{"compound": "Mg6Pd7Al16", "space_group": "Fm-3m", "method": "DFT (r2SCAN)", "volume per atom [Å^3/atom]": 16.4}
{"compound": "Ba3ZrS5", "space_group": "I4/mcm", "method": "r2SCAN+rVV10", "density-of-states mass of conduction electrons [m0]": 2.8, "effective DOS Nc (T = 300 K) [cm⁻³]": 1.2e+20, "energy separation to the next conduction band [eV]": 0.19, "effective mass of holes [m0]": 0.82, "density of states effective mass of holes [m0]": 0.99, "effective DOS Nv (T = 300 K) [cm⁻³]": 2.5e+19}
{"compound": "CrCo₂Zn", "space_group": "No. 123", "method": "DFT (r2SCAN)", "optical absorption per unit volume of a small spherical particle in water between 400 and 700 nm [μm²/μm³]": 10, "optical absorption per unit volume of a small spherical particle in water between 700 and 1350 nm [μm²/μm³]": 4.2}
{"compound": "Rb₂Mg₂TeO₆", "space_group": "No. 12", "method": "DFT (r2SCAN)", "formation energy per atom [eV/atom]": -2.05}
{"compound": "TiNb₂Se₆", "space_group": "No. 12", "method": "r2SCAN+rVV10", "bulk modulus B0 [GPa]": 42}
{"compound": "C₂₆H₂₈Cl₂CuN₄O₈", "space_group": "No. 2", "method": "r2SCAN+rVV10", "me* [m0]": 15.00}
{"compound": "EuAl2As2O7", "space_group": "R32", "method": "DFT (r2SCAN)", "Bader partial charge averaged over Eu sites [e]": 1.70, "Bader partial charge averaged over Al sites [e]": 2.56, "Bader partial charge averaged over As sites [e]": 1.77, "Bader partial charge averaged over O sites [e]": -1.48}
{"compound": "C17H14Cu2I2NP", "space_group": "P-1", "method": "r2SCAN+rVV10", "N 2p orbital occupancy per atom": 3.2, "nitrogen 2p band centre (filled states only, valence band top at zero) [eV]": -5.68, "H 1s orbital occupancy per atom": 0.7, "hydrogen 1s band centre (filled states only, valence band top at zero) [eV]": -6.93, "Cu 3d orbital occupancy per atom": 9.8, "copper 3d band centre (filled states only, valence band top at zero) [eV]": -1.68}